First-principles data

BaHfAsPO8 (space group Cm)
functional: DFT-PBEsol
energy of mixing from BaHfP2O8 and BaHfAs2O8 in the C2/m structure: 3.981 meV/atom